{"formula": "SiO2 on Si0.5Ge0.5(001) strained to Si", "case": "Si dangling bond (backed by two Si and one Ge, a model of the Pb1 centre) near the interface, 1.0 Å into the Si0.5Ge0.5 from interface 1, total charge 0, reaction: Si• + H2 → Si-H + H", "xc": "r2SCAN+rVV10", "remark": "one path at one site in one model; the same calculation in HSE06 missed its lab check", "energy change from the isolated neutral dangling bond and gaseous H2 to the initial state [eV]": 0.02, "ΔE_TS vs. DB⁰ + H2(g) [eV]": 1.24, "formation energy of the final state from the neutral dangling bond and gas-phase H2 [eV]": 1.16, "asymptotic reaction energy (separated reactants to separated products) [eV]": 1.32}
{"formula": "unsaturated Si bond with three Si back-bonds near the SiO2/Si0.75Ge0.25(001) interface, Si0.75Ge0.25 being strained to Si", "case": "0.8 Å into the Si0.75Ge0.25 from interface 2, total charge 0, reaction: Si• + H2 → Si-H + H", "xc": "HSE06", "remark": "one path at one site in one model; the released atom ends up bonded, not free; an end point may not be fully relaxed; this method missed its lab check", "energy change from the isolated neutral dangling bond and gaseous H2 to the initial state [eV]": 0.30, "ΔE_TS vs. DB⁰ + H2(g) [eV]": 1.39, "asymptotic reaction energy (separated reactants to separated products) [eV]": 1.17}
{"formula": "dangling bond of N3≡Ga• type near the GaN(1-100)/Si3N4 interface", "case": "0.7 Å into the GaN from interface 1, total charge 0, reaction: Ga• + H2 → Ga-H + H", "xc": "HSE06", "remark": "one path at one site in one model; not checked against measurements", "energy change from the isolated neutral dangling bond and gaseous H2 to the initial state [eV]": 0.60, "asymptotic reaction energy (separated reactants to separated products) [eV]": 1.53}
{"formula": "twofold-coordinated N with a dangling bond (bonded to two Si) near Si3N4/Al0.25Ga0.75N interfaces on polar Al0.25Ga0.75N faces", "case": "4.8 Å into the amorphous Si3N4 from interface 2, the N face, (000-1), of Al0.25Ga0.75N against Si3N4, total charge 0, reaction: N• + H2 → N-H + H", "xc": "r2SCAN+rVV10", "remark": "one path at one site in one model; not checked against measurements", "energy change from the isolated neutral dangling bond and gaseous H2 to the initial state [eV]": 0.30, "ΔE_TS vs. DB⁰ + H2(g) [eV]": 0.35, "formation energy of the final state from the neutral dangling bond and gas-phase H2 [eV]": -0.06, "asymptotic reaction energy (separated reactants to separated products) [eV]": -0.03}
{"formula": "an N dangling bond (backed by three Ga) near the interface of Al2O3 on GaN(0001)", "case": "1.1 Å into the GaN from interface 2, the N face, (000-1), of GaN against Al2O3, total charge 0, reaction: among the atoms of N• + H2, a step that breaks N-H and forms N-H", "xc": "RPBE", "remark": "one path at one site in one model; not checked against measurements", "energy change from the isolated neutral dangling bond and gaseous H2 to the initial state [eV]": 0.75, "formation energy of the final state from the neutral dangling bond and gas-phase H2 [eV]": 0.75, "asymptotic reaction energy (separated reactants to separated products) [eV]": 0.02}
{"formula": "a Si dangling bond (backed by three Si) near the interface of HfO2/SiO2 on Si(001) (model 2)", "case": "0.6 Å into the Si from interface 1, the upper (001) face of Si against SiO2, total charge 0, reaction: Si• + H2 → Si-H + H", "xc": "HSE06", "remark": "one path at one site in one model; this method missed its lab check", "energy change from the isolated neutral dangling bond and gaseous H2 to the initial state [eV]": 0.00, "ΔE_TS vs. DB⁰ + H2(g) [eV]": 1.14, "asymptotic reaction energy (separated reactants to separated products) [eV]": 1.08}
{"formula": "Si DB with Si_2O backbonding near the SiO2/Si(001) interface", "case": "1.2 Å into the Si from interface 1, total charge 0, reaction: Si• + H2 → Si-H + H", "xc": "HISS", "remark": "one path at one site in one model; the released atom ends up bonded, not free; the same calculation in HSE06 missed its lab check", "energy change from the isolated neutral dangling bond and gaseous H2 to the initial state [eV]": 0.09, "ΔE_TS vs. DB⁰ + H2(g) [eV]": 1.00, "formation energy of the final state from the neutral dangling bond and gas-phase H2 [eV]": -0.42, "asymptotic reaction energy (separated reactants to separated products) [eV]": 0.83}
{"formula": "C dangling bond with three Si back bonds near the interface of SiO2 on 4H-SiC{0001} polar faces", "case": "0.8 Å into the 4H-SiC from interface 2, the C face, (000-1), of 4H-SiC against SiO2, total charge 0, reaction: C• + H2 → C-H + H", "xc": "r2SCAN+rVV10", "remark": "one path at one site in one model; the same calculation in HSE06 missed its lab check", "energy change from the isolated neutral dangling bond and gaseous H2 to the initial state [eV]": 0.49, "ΔE_TS vs. DB⁰ + H2(g) [eV]": 0.54, "asymptotic reaction energy (separated reactants to separated products) [eV]": 0.21}
{"formula": "a Ge dangling bond (backed by three Ge) near the interface of GeO2 on Ge(001) (model 2)", "case": "0.2 Å into the Ge from interface 2, total charge 0, reaction: Ge• + H2 → Ge-H + H", "xc": "HSE06", "remark": "one path at one site in one model; the released atom ends up bonded, not free; not checked against measurements", "energy change from the isolated neutral dangling bond and gaseous H2 to the initial state [eV]": 0.22, "ΔE_TS vs. DB⁰ + H2(g) [eV]": 1.66, "formation energy of the final state from the neutral dangling bond and gas-phase H2 [eV]": 0.35, "asymptotic reaction energy (separated reactants to separated products) [eV]": 1.51}
{"formula": "a Si dangling bond (backed by three C) near the interface of Al2O3 on 4H-SiC(0001)", "case": "0.9 Å into the 4H-SiC from interface 1, the Si face, (0001), of 4H-SiC against Al2O3, total charge 0, reaction: Si• + H2 → Si-H + H", "xc": "RPBE", "remark": "one path at one site in one model; the H2 is bound to the site; the same calculation in HSE06 missed its lab check", "energy change from the isolated neutral dangling bond and gaseous H2 to the initial state [eV]": 1.24, "asymptotic reaction energy (separated reactants to separated products) [eV]": 1.08}
{"formula": "a Ga dangling bond (backed by three N) near the interface of SiO2 on GaN(1-100)", "case": "0.7 Å into the GaN from interface 2, total charge 0, reaction: Ga• + H2 → Ga-H + H", "xc": "HSE06", "remark": "one path at one site in one model; not checked against measurements", "energy change from the isolated neutral dangling bond and gaseous H2 to the initial state [eV]": 0.15, "formation energy of the final state from the neutral dangling bond and gas-phase H2 [eV]": 1.34, "asymptotic reaction energy (separated reactants to separated products) [eV]": 1.25}
{"formula": "a Ge dangling bond (backed by two Ge and one Si) near the interface of SiO2 on relaxed Si0.25Ge0.75(001)", "case": "0.5 Å into the Si0.25Ge0.75 from interface 2, total charge 0, reaction: Ge• + H2 → Ge-H + H", "xc": "HSE06", "remark": "one path at one site in one model; the released atom ends up bonded, not free; the reactants have a lower arrangement; this method missed its lab check", "energy change from the isolated neutral dangling bond and gaseous H2 to the initial state [eV]": 0.70}
{"formula": "a Si dangling bond (backed by three Si) near the interface of Al2O3 on Si(001)", "case": "0.5 Å into the Si from interface 2, the lower (001) face of Si against Al2O3, total charge 0, reaction: Si• + H2 → Si-H + H", "xc": "HSE06", "remark": "one path at one site in one model; the released atom ends up bonded, not free; this method missed its lab check", "energy change from the isolated neutral dangling bond and gaseous H2 to the initial state [eV]": 0.16, "ΔE_TS vs. DB⁰ + H2(g) [eV]": 1.17, "formation energy of the final state from the neutral dangling bond and gas-phase H2 [eV]": 0.17, "asymptotic reaction energy (separated reactants to separated products) [eV]": 1.06}
{"formula": "N dangling bond with three Ga back bonds close to the interface of HfO2 on (0001) GaN", "case": "1.1 Å into the GaN from interface 2, the N face, (000-1), of GaN against HfO2, total charge 0, reaction: N• + H2 → N-H + H", "xc": "RPBE", "remark": "one path at one site in one model; the start is hardly a minimum; the released atom ends up bonded, not free; not checked against measurements", "energy change from the isolated neutral dangling bond and gaseous H2 to the initial state [eV]": 1.16}